cubic Ge3 Mo1 P5 [P23]
functional: r2SCAN+rVV10
ρ_calc: 5.19 g/cm^3
energy relative to competing phases: 90 meV/atom
cohesive energy of the solid: 4.13 eV per atom
DOS at E_F: 0.18 per eV per atom

La2O3 [Pbcn], (211) surface
functional: DFT (r2SCAN)
remark: perhaps lowered by a distortion
E_surf: 0.90 J/m²

triclinic Ag2 Co1 F3 O4 S1 [P1], start: HSE06
functional: derived from spin-polarised G0W0 from HSE06
E_g(G0W0) − E_g(HSE06): 1.44 eV

cubic antiperovskite rubidium auride oxide
functional: DFT (r2SCAN)
B_0: 18 GPa

monoclinic Bi1 Sc2 Se5 [C2/m]
functional: r2SCAN+rVV10
ρ_calc: 5.66 g/cm^3
energy relative to competing phases: 77 meV/atom
cohesive energy of the solid: 4.36 eV per atom

triclinic Au3 F4 Ir1 O1 [P-1]
functional: DFT (r2SCAN)
remark: the magnetic order is undecided
net magnetization: 0.19 μ_B/atom

Cu2ZnFeAl3Te8 [P-421m]
functional: hybrid DFT (HSE06)
calculated band-gap energy: 0.99 eV

trigonal ordered Na₀.₅Li₁.₅Bi [P-3m1]
functional: optB86b-vdW
net magnetization: 0.00 μ_B/atom